Task: estimate the PBEsol on HSE06 geometries result for a nearest-neighbor Al(Zn)–Cu(Zn) pair in B4 OZn (charge +1, spin 1/2, about Cs symmetry, nucleus: Zn with 4 O at 1.96 to 1.97 Å, 3.28 Å from the atom with the most spin, mean of 2 alike).
Answer: quadrupole coupling constant of ⁶⁷Zn 2.33 MHz and ∫(ρ↑ − ρ↓) dV over the atom's Voronoi cell 0.001 electrons